DFT results

ordered Cd0.75Zn0.25S in No. 160 was studied in r2SCAN+D4, where its calculated direct band gap equals 1.645 eV.
Within HSE06, CaWO4 in I41/a (+1.12% shear strain between [110] and [001]) is found to have a calculated direct band gap of 5.828 eV, an E(ε) − E(0) of 0.158 meV atom⁻¹ and a shearing stress (τ) of 0.343 GPa.